Computed values

crystal	space group	functional	result
YInTe2	R-3m	r2SCAN+rVV10	average QTAIM charge of Y 1.83 e; average QTAIM charge of In 0.57 e; average QTAIM charge of Te -1.20 e
ScPd6In	P4/mmm	DFT-r2SCAN	average QTAIM charge of Sc 1.66 e; average QTAIM charge of Pd -0.42 e; average QTAIM charge of In 0.83 e
Sc3Se4	R-3m	r2SCAN+rVV10	average QTAIM charge of Sc 1.71 e; average QTAIM charge of Se -1.28 e
Ca5V3O12F	P63/m	DFT-r2SCAN	average QTAIM charge of Ca 1.65 e; average QTAIM charge of V 2.23 e; average QTAIM charge of O -1.17 e; average QTAIM charge of F -0.86 e
C3H10N10O	P-1	r2SCAN+rVV10	average QTAIM charge of C 1.19 e; average QTAIM charge of H 0.36 e; average QTAIM charge of O -0.67 e; average QTAIM charge of N -0.65 e
LiCaGe2	Pnma	DFT-r2SCAN	average QTAIM charge of Li 0.85 e; average QTAIM charge of Ca 1.39 e; average QTAIM charge of Ge -1.12 e
LaInGe2	P42mc	DFT-r2SCAN	average QTAIM charge of La 1.42 e; average QTAIM charge of In 0.01 e; average QTAIM charge of Ge -0.72 e
Ca4MgZnGa2	R-3m	DFT-r2SCAN	average QTAIM charge of Ca 1.28 e; average QTAIM charge of Mg 0.07 e; average QTAIM charge of Zn -1.17 e; average QTAIM charge of Ga -2.00 e
Bi2Nb3S6	P63/mcm	DFT-r2SCAN	average QTAIM charge of Bi 0.53 e; average QTAIM charge of Nb 1.60 e; average QTAIM charge of S -0.98 e
C15 HfFe2	Fd-3m	DFT-r2SCAN	average QTAIM charge of Hf 1.30 e; average QTAIM charge of Fe -0.65 e
La3Ni2P2N3	I4/mmm	DFT-r2SCAN	average QTAIM charge of La 1.75 e; average QTAIM charge of Ni 0.00 e; average QTAIM charge of P 0.24 e; average QTAIM charge of N -1.91 e
CuZnPtO4	Imma	r2SCAN+U	average QTAIM charge of Cu 1.22 e; average QTAIM charge of Zn 1.34 e; average QTAIM charge of Pt 1.61 e; average QTAIM charge of O -1.04 e
YRu2As2	I4/mmm	DFT-r2SCAN	average QTAIM charge of Y 1.76 e; average QTAIM charge of Ru -0.44 e; average QTAIM charge of As -0.44 e
Fr2Cl13	P-1	r2SCAN+rVV10	average QTAIM charge of Fr 0.91 e; average QTAIM charge of Cl -0.14 e
Mg5I2O12	P1	DFT-r2SCAN	average QTAIM charge of Mg 1.77 e; average QTAIM charge of I 3.70 e; average QTAIM charge of O -1.35 e
C10H20O7	P-1	r2SCAN+rVV10	average QTAIM charge of C 0.29 e; average QTAIM charge of H 0.27 e; average QTAIM charge of O -1.20 e
Ta3Rh	Pm-3n	DFT-r2SCAN	average QTAIM charge of Ta 0.61 e; average QTAIM charge of Rh -1.83 e
Ir2MoSi	P4/mmm	DFT-r2SCAN	average QTAIM charge of Ir -1.20 e; average QTAIM charge of Mo 0.83 e; average QTAIM charge of Si 1.56 e
BaCuGaF6	C2	DFT-r2SCAN	average QTAIM charge of Ba 1.77 e; average QTAIM charge of Cu 0.80 e; average QTAIM charge of Ga 2.19 e; average QTAIM charge of F -0.79 e
Pd3ZnIn2	P4/mmm	DFT-r2SCAN	average QTAIM charge of Pd -0.57 e; average QTAIM charge of Zn 0.46 e; average QTAIM charge of In 0.63 e
Nb14RhPt	Cmmm	DFT-r2SCAN	average QTAIM charge of Nb 0.22 e; average QTAIM charge of Rh -1.35 e; average QTAIM charge of Pt -1.76 e
C9H6Br3F6N3O4S2	P-1	r2SCAN+rVV10	average QTAIM charge of F -0.67 e
V5Mo4Zn	P4/mmm	DFT-r2SCAN	average QTAIM charge of V 0.67 e; average QTAIM charge of Mo -0.66 e; average QTAIM charge of Zn -0.71 e
Sc3ZrO6	P21/m	DFT-r2SCAN	average QTAIM charge of Sc 2.04 e; average QTAIM charge of Zr 2.27 e; average QTAIM charge of O -1.40 e